When wurtzite-type GaN with yttrium substituted on 8.33% of the cation sites (zero stress, single Ga₄₄Y₄N₄₈ SQS, homogeneous polarization switching via the nonpolar h-BN-like phase) is calculated with r²SCAN+rVV10, the Ps along c (ΔP/2) is 127.2 μC/cm2, the mean anion shift relative to the cation sublattice is 1.256 Å and the effective charge per anion over the polarization reversal path is -2.98 e.